DFT results

We ran DFT-r2SCAN on Zn-site P (P_{Zn}) in ZnTe (F-43m) (defect charge of +1) and found that its interatomic separation r(P-Te) for the 4 Te atoms closest to P is 2.73 Å and its P–Te stretching force constant for the 4 nearest Te neighbors is 2.2 eV/Å².